DFT results

At the DFT-PBEsol level, a neutral Br-on-Cl antisite defect (Br_Cl) in a sheet of ZrBrCl (calculated in a cell of 36 atoms) (remark: doubtful) shows an ionization potential of 3.97 eV.
According to HSEsol, the (110) surface of TiVO4 (titanium vanadium oxide) (#20) (d_slab = 9.2 Å) (remark: doubtful: the cells may differ in a second way, such as a distortion that only some of them made, so their differences needn't come from the stated change) has an ionization potential of 5.98 eV.
At the r2SCAN+D3(BJ) level, a nanosheet of plutonium tribromide (PuBr3) (#63) (2-layer) shows an ionization potential of 5.83 eV.
According to DFT (LDA), a nanosheet of WMo2S6 (tungsten molybdenum sulfide) (#8) (2-layer) (remark: doubtful) has an ionization potential of 5.73 eV.
According to HSE06+D3, a sheet of CeH2P2O6 (P-3m1) (3 layers) has an ionization potential of 7.81 eV.
At the MVS level, the (110) surface of B4CO4 (I-4) (8.1 Å film) shows an ionization potential of 7.35 eV.
According to r2SCAN+rVV10, a sheet of MnSn2O2Cl2 (C2/m) (1 layer) (remark: not the ground state) has an ionization potential of 5.36 eV.
According to BEEF-vdW, a nanosheet of LuH2Br (#166) (2-layer) has an ionization potential of 5.34 eV.